[r2SCAN+rVV10] pristine Rh(111), C atom (in C2H6N; bonded to 3 H and N; one of 2 alike) of the adsorbed product of the step SiMe3(NMe2) → SiMe3* + NMe2*, coverage 1.01 per nm² (remark: the product may have lower forms): shortest bond length C-H = 1.10 Å, longest bond length C-H = 1.11 Å, bond length C-N = 1.47 Å, height above the adsorbate-free surface's top heavy atom = 2.6 Å
[PBEsol on HSE06 geometries] bixbyite indium oxide (Ia-3, no. 206), Be(In), charge +1, spin 1, on the In site with 6 O at a mean 2.19 Å, about C1 symmetry, nucleus: O with 4 In at 2.16 to 2.29 Å, 2.62 Å from the atom with the most spin (remark: a lower, rearranged state exists): isotropic ¹⁷O hyperfine coupling a = -5.29 MHz, axial ¹⁷O hyperfine coupling b (A∥ = a + 2b) = -13.3 MHz, quadrupole coupling eQVzz/h of ¹⁷O = -1.97 MHz, net spin on the atom (in its Voronoi cell) = 0.168 electrons
[DD-r2SCAN] MgO (Fm-3m), Cu on Mg's site, net spin 1 μB at charge 0 and 0 μB at charge -1 (remark: such values missed their lab check): vertical emission energy if radiative (electron capture at charge 0) = 1.88 eV, vertical photoionization energy (electron release from charge -1) = 4.87 eV, vertical emission energy if radiative (hole capture at charge -1) = 3.76 eV, vertical photoionization energy (hole release from charge 0) = 6.74 eV
[HSE06 ΔSCF on r2SCAN+rVV10 geometries] fluorine-terminated m-HfO2(001) with a bridging F density of 7.6 nm⁻², surface Hf atom (bonded to 5 O and 2 F, and to O of the adsorbate; 1.4 Å below the adsorbate-free surface's top heavy atom) beside reacted hexafluoroacetylacetone (enol) (split into C5HF6O2 (on Hf) and H (on O)), coverage 0.95 per nm² (remark: its lab check passed, but had no case like this; one of several forms of this termination; the surface is metastable, as it has a lower form; its calibration, in a metal, may not carry over; other products may be lower; less sure for a transition metal in a compound): core-level Hf 4f7/2 binding energy (from the vacuum level of the adsorbate-free surface, calibrated to one measured line) = 23.41 eV
[RPBE//rev-vdW-DF2] Al(MeCp) adsorbed on Al-terminated D023-ZrAl3(110) (remark: the same calculation in rev-vdW-DF2 missed its lab check): adsorption energy (negative if bound) = -1.17 eV, formation energy (against Al(s), CH4(g) and H2(g)) = 6.73 eV
[optB88-vdW on rev-vdW-DF2 geometries] pristine Ta(110), ordered monolayer of the thiol C11H25NS (R-SH → RS* + ½ H2, R = 11-aminoundecyl), 4.35 molecules per nm², 1 per cell (remark: this kind of calculation missed its lab check; such changes were mostly too negative; noisy by about 0.05 eV; its size may be too small, as electrons may leak into the layer): change in work function on coating = -3.17 eV
[RPBE//rev-vdW-DF2] reaction Ni(iPr-dad)2* → Ni(iPr-dad)* + iPr-dad* on Ni/Si-terminated NiSi(111) precovered with 3.9 CH3 per nm², 1.54 nm² cell, iPr-dad: 1,4-diisopropyl-1,4-diazabutadiene (remark: the clean surface's value is doubtful; DFT didn't follow the whole path; it binds differently on the clean surface): energy of the transition state less that on the clean surface, both relative to the gas = 2.26 eV
[HSE06] zinc-blende gallium phosphide, Pt(Ga), net spin 0 μB at charge -1 and 1 μB at charge -2 (remark: the spin is unsure; a lower electronic state was found; the carrier changes its orbital on the way; such barriers missed their lab check, and real ones can be far lower): classical capture barrier from the configuration-coordinate curves (electron capture at charge -1) = 0.58 eV, Marcus capture barrier (electron capture at charge -1) = 0.23 eV
[HSE06 on r2SCAN+rVV10 geometries] tetragonal (P42/nmc) ZrO2 with Si on 3.12% of the cation sites and Ce on 3.12% of the cation sites, stress-free, one quasi-random Zr30SiCeO64 cell (remark: not checked against measurements): calculated band gap (counting any defect levels) = 4.18 eV
[rev-vdW-DF2] bare Ru(0001) surface, band of the bend of CH bonded to two C, Pt and Ru (the 6th highest in wavenumber of 8 such; one mode per cell) at the reacting site after the step Pt(MeCp)Me3 → C9H15Pt* + H* (Pt(MeCp)Me3 dissociates at a C-H bond of the ring's methyl), 1.0 nm² cell (remark: not checked against measurements; the product may have lower forms): infrared intensity (per cell, field normal to the surface) = 0.0 km/mol
[binary-encounter-Bethe (BEB) theory on G0W0 levels//ωB97X-D3(BJ)] gaseous PH2(OiPr), name: isopropoxyphosphine (remark: not checked against measurements): total electron-impact ionization cross section at 70 eV = 14.5 Å², total electron-impact ionization cross section at 100 eV = 14.1 Å², total electron-impact ionization cross section at 200 eV = 11.2 Å², total electron-impact ionization cross section at 500 eV = 6.52 Å², total electron-impact ionization cross section at 1000 eV = 3.94 Å²
[LAK on r2SCAN geometries] amorphous In-Ga-Zn-O (In:Ga:Zn = 2:3:1), O atom (bonded to 3 In and 1 Ga; 2.96 Å from the defect) at an O vacancy (charge +2; the missing O was bonded to 2 In and 2 Ga; nearest metals Ga at 2.4 Å, In at 2.5 Å, Ga at 2.6 Å, In at 2.9 Å and In at 3.6 Å) (remark: such values missed their lab check; a learned potential made the glass): quadrupole coupling C_Q of ¹⁷O = 3.11 MHz
[transition-state theory on HSE06-D3(BJ)//r2SCAN+rVV10] (101) surface of α-cristobalite SiO2 with 4.9 chlorine atoms per square nanometer, etch step (*O)2SiCl2 + HF(g) → (*O)SiCl2F + *OH (HF breaking the Si-O back bond; once the site has reacted with 1 HCl), 1.63 nm² cell (remark: r2SCAN+rVV10 missed its lab check on barriers): log10 of the rate of crossing the barrier in s⁻¹ (from the gas at 1 Torr, per free site, 25 °C) = -18.1, log10 of the rate of crossing the barrier in s⁻¹ (from the gas at 1 Torr, per free site, 250 °C) = -9.4, log10 of the rate of crossing the barrier in s⁻¹ (from the gas at 1 Torr, per free site, 600 °C) = -4.8, log10 of the rate constant of crossing the barrier in s⁻¹ (from the adsorbed state, 25 °C) = -11.1
[RPBE on rescaled r2SCAN geometries] cubic TaC (tantalum carbide) (Fm-3m, no. 225), bound Ar–vacancy pair, with the vacancy on the C site, (remark: not checked against measurements; the small cell strains the interstitial, raising its energy): log10 of the vacancies per host atom needed to trap half of the Ar (100 °C) = -62.3, log10 of the vacancies per host atom needed to trap half of the Ar (400 °C) = -34.1, log10 of the vacancies per host atom needed to trap half of the Ar (800 °C) = -21.0
[r²SCAN] beta-gallium oxide, (N(O)–S(O)) defect complex, in its lowest form at each charge (remark: its two charges lie on unlike sites or axes; not checked against measurements): transition level above valence band (+1/-1) = 2.04 eV, pressure coefficient of the transition level's height above the valence band (+1/-1) = 6 meV/GPa, pressure coefficient of the transition level's depth below the conduction band (+1/-1) = 39 meV/GPa
[PBEsol] perovskite SrTiO3 with 1 Bi and 1 Na both substituting for Sr per 8 formula units, lowest arrangement found, stress-free, space group P1 (remark: not checked against measurements; functionals give different space groups): lowest zone-center optical phonon (40-atom cell, no LO-TO splitting) = 25 cm-1, highest zone-center optical phonon (40-atom cell, no LO-TO splitting) = 821 cm-1